{"formula": "NMe3 adsorbed on fluorinated monoclinic HfO2(-111), with 18.3 F per nm²", "case": "molecularly adsorbed at 0.76 per nm²", "xc": "r²SCAN+rVV10", "remark": "not checked against measurements; the surface is metastable, as it has a lower form; a bond of the surface opens", "adsorbate binding energy Eb (more negative = stronger binding) [eV]": -1.17}
{"formula": "the gas-phase dissociative ionization e⁻ + MoCpF2 → MoF2 + Cp⁺ + 2 e⁻", "xc": "PBE0-D3(BJ)//ωB97X-D3(BJ)", "remark": "not checked against measurements; a ground state's spin is unsure", "thermochemical reaction threshold ΔE(0 K) [eV]": 11.78}
{"formula": "non-crystalline InGaZnO4 formed by cooling at 270 kelvin per picosecond", "case": "In atom (neighbours O at 2.16, 2.17, 2.19 and 2.28 Å; H at 1.76 Å; nearest metal Zn at 3.07 Å; 1.76 Å from the defect) at interstitial H (charge -1; as H on metal; nearest metals In at 1.8 Å, Zn at 2.1 Å, In at 2.8 Å, Ga at 3.1 Å and Zn at 3.3 Å)", "xc": "r2SCAN", "remark": "such values missed their lab check, which had only other elements; a learned potential made the glass; usually not the lowest form at this charge; includes a lasting rearrangement of the glass", "quadrupole coupling constant C_Q of ¹¹⁵In [MHz]": -352, "electric-field-gradient (EFG) asymmetry η": 0.70}
{"formula": "amorphous ternary oxide containing indium and gallium in a mole ratio of 1 to 1", "case": "In atom (neighbours O at 2.12, 2.15, 2.18, 2.20, 2.26 and 2.34 Å; nearest metal Ga at 3.05 Å; 4.8 Å from the defect) at an O vacancy (charge +1; the missing O was bonded to 1 In and 2 Ga; nearest metals Ga at 1.7 Å, Ga at 1.8 Å, In at 2.5 Å, In at 3.5 Å and In at 3.8 Å)", "xc": "LAK on r²SCAN geometries", "remark": "not checked against measurements; a learned potential made the glass; the isotropic part lacks core polarization; this form is never the stable one in HSE06", "¹¹⁵In isotropic hyperfine coupling constant [MHz]": 55.5, "weakest principal hyperfine coupling to the indium-115 nucleus [MHz]": 53.4, "principal ¹¹⁵In hyperfine coupling constant of intermediate magnitude [MHz]": 53.9, "¹¹⁵In A-tensor principal value (largest by absolute value) [MHz]": 59.1}
{"formula": "amorphous Ta2O5 with 4.7 OH/nm²", "case": "reaction [C5H7O2]* + HfCl4 → Cl* + [C5H7O2]HfCl3* at a full inhibitor layer of acetylacetone (enol) (bound by Hacac + OH* → C5H7O2* + H2O; 3.1 per nm²), 1.27 nm² surface unit cell, gas-phase pressure of 10 Pa", "xc": "transition-state theory on r²SCAN+rVV10", "remark": "not checked against measurements; from a constrained structure, not a true saddle; one patch of a glass that a learned potential made; the slab has a lower form; the top may be a constrained point on the way into the layer; with estimated vibrations", "log10 of the prefactor of the reaction from the adsorbed state in s⁻¹ at 250 °C": 13.1, "lg(k/s⁻¹) for the reaction starting from the adsorbed state, 250 °C": 1.3}
{"formula": "one N atom replacing one O atom in amorphous In-Ga-Zn oxide (In:Ga:Zn atomic ratio 1:3:2)", "case": "O site, original bond lengths 1.82 Å (Ga) and 1.99, 2.00, 2.02 Å (Zn)", "xc": "r2SCAN", "remark": "a learned potential made the glass; not checked against measurements, and a related check on crystals missed; one site in one model", "ε(+1/-1) − Ev [eV]": 0.62}
{"formula": "anatase TiO2 supercell of 8 formula units with 1 Y substituting for Ti and 1 F for O", "case": "lowest-energy configuration found, zero stress, space group Cm, ideal anatase axes with a ≤ b", "xc": "r²SCAN+rVV10", "remark": "not checked against measurements; functionals give different space groups; the cell is polar, so this may be a frozen ferroelectric's response; includes local shifts around the defects", "ionic polarization P_ion (nominal charges) [μC/cm2]": 5.1}
{"formula": "reaction W(CF3)Cl5(g) + e⁻ → WCl5⁻(g) + CF3(g)", "xc": "B2GP-PLYP-D3(BJ)//ωB97X-D3(BJ)", "remark": "not checked against measurements", "thermochemical reaction threshold ΔE(0 K) [eV]": -2.24}
{"formula": "Ir(111) clean surface", "case": "reaction MoO2Cl* → MoO2* + Cl* (further dissociation; following MoO2Cl2 → MoO2Cl* + Cl*; the grafted Mo is bonded to three Ir of the surface), periodic surface cell, 1.02 nm²", "xc": "r²SCAN+rVV10", "remark": "not checked against measurements", "forward activation energy [eV]": 0.69, "reverse barrier [eV]": 0.23}
{"formula": "gaseous SnMe2(NH2)⁺", "case": "singlet, cation of: amidodimethyltin", "xc": "ωB97X-D3(BJ)", "centre-to-ligand Sn–C distance [Å]": 2.097, "Sn–N interatomic distance [Å]": 1.936, "C–Sn–C valence angle [deg]": 131, "C–Sn–N valence angle [deg]": 115}
{"formula": "polar o-phase (Pca21) ZrO2 containing uncompensated O vacancies at a site concentration of 1.56%", "case": "mechanically free Zr32O63 cell, single-domain switching, spacer layers turning polar and polar layers nonpolar", "xc": "HSE06 on r²SCAN+rVV10 geometries", "remark": "not checked against measurements", "energy barrier to polarisation reversal, ΔEb [meV per formula unit]": 39.7}
{"formula": "3C-SiC", "sg": "F-43m", "case": "Si-site Cu, charge q = 0, 2S = 3, n_def = 1×10²⁰ cm⁻³", "xc": "PBEsol (partly with r²SCAN force constants) + T-matrix and Boltzmann transport", "remark": "the same calculation in r2SCAN missed its lab check; leaves out scattering by the defect's spin or reorientation; may not be converged in the phonon mesh; from a small supercell, whose images affect the defect strongly", "phonon thermal conductivity at 300 K with mean free paths limited to 20 nm by boundary scattering [W/(m·K)]": 29.2, "phonon thermal conductivity at 300 K with mean free paths limited to 100 nm by boundary scattering [W/(m·K)]": 62.9, "phonon thermal conductivity at 300 K with mean free paths limited to 1000 nm by boundary scattering [W/(m·K)]": 106}
{"formula": "clean Mo(110) surface", "case": "methoxo(methyl)bis(methylcyclopentadienyl)hafnium adsorbed, simulation cell cross-section 1.12 nm²", "xc": "transition-state theory on r²SCAN+rVV10", "remark": "crowded by its periodic images; the adsorbed molecule has a nearly broken bond", "activation energy for molecular desorption from the Arrhenius equation at 250 °C [eV]": 2.93, "log10 of the attempt frequency for molecular desorption in s⁻¹ at 250 °C": 21.1, "log10 of the rate constant for non-dissociative desorption in s⁻¹ at 150 °C": -13.9, "log10 of the rate constant for non-dissociative desorption in s⁻¹ at 250 °C": -7.2, "log10 of the rate constant for non-dissociative desorption in s⁻¹ at 350 °C": -2.7, "log10 of the rate constant for non-dissociative desorption in s⁻¹ at 450 °C": 0.6}
{"formula": "Ba3Sn5", "sg": "Cmcm", "case": "r2SCAN-relaxed structure, b < a < c", "xc": "r²SCAN with spin–orbit coupling", "average Fermi velocity [×10⁵ m/s]": 3.49}
{"formula": "pseudomorphic Cu film on fcc Co(100)", "case": "2 monolayers", "xc": "r²SCAN+rVV10", "vacuum level relative to the Fermi level [eV]": 4.63, "shortest bond from the contact layer to a substrate Co atom [Å]": 2.55, "average Bader charge of the first-layer atoms [e]": -0.03, "size of the outermost atomic layer's Hirshfeld spin moment, per atom [μ_B]": 0.00, "surface-layer d-band centre with respect to the Fermi level [eV]": -2.55}
{"formula": "clean (100) surface of silicon with p(2×2) ordering of buckled dimers", "case": "As atom (bonded to 3 H, and to Si of the surface) of intact adsorbed AsH3, areal coverage of 0.85 per square nanometer", "xc": "r²SCAN on r²SCAN+rVV10 geometries", "remark": "at best metastable, as a reacted form is lower", "ground-state QTAIM charge of As [e]": 0.56, "As Bader charge (core-hole state, incl. hole charge) [e]": 0.28, "change in adsorbate Bader electron population from the ground state to the core-hole state (overestimates electron transfer)": 0.47}
{"formula": "gas-phase dissociative electron attachment e⁻ + NHSiMe3 → (CH3)2SiNH + CH3⁻", "case": "parent molecule: trimethylsilylaminyl radical", "xc": "CCSD(T)//ωB97X-D3(BJ)", "remark": "not checked against measurements", "thermochemical reaction threshold ΔE(0 K) [eV]": 1.69}
{"formula": "amorphous SiO2 with 4.1 OH/nm²", "case": "reaction O-[C2H6ClSi]* + MoO2Cl2 → O-MoOCl2(O[C2H6ClSi])* at a full inhibitor layer of dichlorodimethylsilane (bound by SiMe2Cl2 + H* → SiC2H6Cl* + HCl; 2.8 per nm²), 1.45 nm² surface unit cell, gas-phase pressure of 10 Pa", "xc": "transition-state theory on HSE06-D3(BJ)//r²SCAN+rVV10", "remark": "not checked against measurements; one patch of a glass that a learned potential made; the slab has a lower form; with estimated vibrations", "lg(k/s⁻¹) for the reaction starting from the adsorbed state, 400 °C": -0.7}
{"formula": "WSi2", "sg": "I4/mmm", "case": "Sn migration by the vacancy mechanism, on Si's site, paired with a vacancy of Si, rich limits set by the pure elements or spontaneous vacancies, ignoring other compounds", "xc": "PBEsol on r²SCAN geometries", "remark": "the same calculation in r2SCAN missed its lab check; may not be converged with the cell's size; diffusion in real samples may be far faster", "Ea for diffusion, equilibrium cv, W-rich [eV]": 2.03, "Ea for diffusion, equilibrium cv, Si-rich [eV]": 2.70}
{"formula": "otherwise hydrogen-terminated silicon (001)-(2×1) with one phosphorus atom just below the adsorption site", "case": "reaction SiHCl3(g) → SiHCl2* + Cl* (dissociative adsorption) at the two atoms of one dimer (bare Si and bare Si), periodic surface cell, 2.36 nm²", "xc": "transition-state theory on rev-vdW-DF2//r²SCAN+rVV10", "remark": "r2SCAN+rVV10 missed its lab check on barriers", "log10 of the surface reaction rate constant in s⁻¹, starting from the adsorbed state, at 800 °C": 10.1, "log10 of the surface reaction rate constant in s⁻¹, starting from the adsorbed state, at 1000 °C": 10.3}
{"formula": "bare W(110)", "case": "reaction [C5H14NSi]* + Mo(MeCp)(CO)2(NO) → MeCp* + [C5H14NSi]Mo(CO)2(NO)* (Mo(MeCp)(CO)2(NO) = dicarbonyl(methylcyclopentadienyl)(nitrosyl)molybdenum) at a full inhibitor layer of (dimethylamino)trimethylsilane (bound by SiMe3(NMe2) → SiC5H14N* + ½ H2; 2.0 per nm²), 1.48 nm² cell, gas at 10 Pa", "xc": "transition-state theory on rev-vdW-DF2//r²SCAN+rVV10", "remark": "not checked against measurements; from a constrained structure, not a true saddle; with estimated vibrations", "lg(k/s⁻¹) for the reaction starting from the adsorbed state, 250 °C": -23.7}
{"formula": "dissociative electron capture by gaseous CF3CHF to give C2HF3 + F⁻", "case": "parent molecule: 1,2,2,2-tetrafluoroethyl radical", "xc": "CCSD(T)//ωB97X-D3(BJ)", "remark": "not checked against measurements", "thermochemical reaction threshold ΔE(0 K) [eV]": -0.49}
{"formula": "Al3Sc", "sg": "Pm-3m", "case": "He trapped at a vacancy of Al, He next to 8 Al and 4 Sc", "xc": "r²SCAN+rVV10 on rescaled r²SCAN geometries", "remark": "not checked against measurements", "binding energy of interstitial helium to the vacancy excluding ZPE (positive for attraction) [eV]": 1.71, "trapping energy of interstitial helium at the vacancy (positive if trapping is favourable, including r2SCAN zero-point energy) [eV]": 1.75}
{"formula": "SiH3N(CH3)2(ads) → SiH2N(CH3)2(ads) + H(ads) on hexagonal MoSi2(10-11) (Si termination)", "xc": "RPBE//rev-vdW-DF2", "remark": "the reactant is unbound in this method, so this means little", "intrinsic activation energy of the surface step, from the adsorbed reactant [eV]": 0.70}
{"formula": "intermediate of the gas-phase ligand exchange Ir(acac)(CO)2 + Al(CH3)2Cl → IrCl(CO)2 + Al(acac)(CH3)2", "case": "singlet, with both the old and the new bonds; acac: acetylacetonate", "xc": "PW6B95-D3(BJ)//ωB97X-D3(BJ)", "remark": "not checked against measurements", "relative enthalpy ΔH at 298 K (isolated reactants taken as zero) [kJ/mol]": -84.1}
{"formula": "gaseous SbH2(NCO)", "case": "name: dihydrido(isocyanato)antimony", "xc": "ωB97M-V//ωB97X-D3(BJ)", "remark": "not checked against measurements", "VIE [eV]": 9.81, "adiabatic IE [eV]": 9.42, "electron affinity (adiabatic) [eV]": 0.85, "vertical detachment energy of the anion [eV]": 2.22}
{"formula": "CHC adsorbed on the Ru(10-15) surface", "xc": "r²SCAN+rVV10//rev-vdW-DF2", "remark": "the same calculation in rev-vdW-DF2 missed its lab check", "energy of formation from CH4(g) and H2(g) [eV]": 1.45}
{"formula": "bare Cu(100)", "case": "etch step SF6(g) → 2 F (each on 2 Cu) + SF4 (on 1 Cu), where the SF4 is held only through its F, with no bond from its S to the surface (SF6 breaking its S-F bond), 1.01 nm² cell", "xc": "transition-state theory on RPBE//r²SCAN+rVV10", "remark": "not checked against measurements; a structure isn't fully relaxed", "log10 of the rate per empty site in s⁻¹ for gas-phase reactant at 1 Torr crossing the barrier at 25 °C": -5.0, "log10 of the rate per empty site in s⁻¹ for gas-phase reactant at 1 Torr crossing the barrier at 250 °C": -1.0, "log10 of the rate per empty site in s⁻¹ for gas-phase reactant at 1 Torr crossing the barrier at 600 °C": 1.5}
{"formula": "Ta", "sg": "Im-3m", "case": "freestanding 0.7 nm (110) film, 3 atomic layers thick, top surface covered by an ordered nitrogen overlayer at 6.5 atoms nm⁻²", "xc": "RPBE on rescaled r²SCAN geometries", "remark": "not checked against measurements", "[E(slab + n N) − E(slab) − (n/2) E(N2)]/n without ZPE [eV]": -1.93}
{"formula": "HCp adsorbed on the rhodium (111) surface", "xc": "detailed balance with unit sticking on RPBE//rev-vdW-DF2", "remark": "the same calculation in rev-vdW-DF2 missed its lab check on binding energies", "log10 k_des(200 °C) in s⁻¹": 9.9, "log10 k_des(300 °C) in s⁻¹": 11.3, "log10 k_des(400 °C) in s⁻¹": 12.2}
{"formula": "Y single atom on defective free-standing 1H-WS2 monolayer with one missing W atom", "case": "at the global minimum of the potential energy surface", "xc": "r²SCAN+rVV10", "magnitude of z relative to the sheet midplane [Å]": 0.00, "q_Bader(Y) [e]": 1.78, "Hirshfeld moment on Y [μ_B]": 0.07, "total magnetic moment [μ_B]": 1, "closest Y–S distance [Å]": 2.61, "closest Y–W distance [Å]": 3.28}
{"formula": "gas-phase dissociation ZnCl2(PMe3) → ZnCl(PMe3) + Cl", "xc": "B2GP-PLYP-D3(BJ)//ωB97X-D3(BJ)", "remark": "not checked against measurements", "bond dissociation energy D_0 [eV]": 4.64}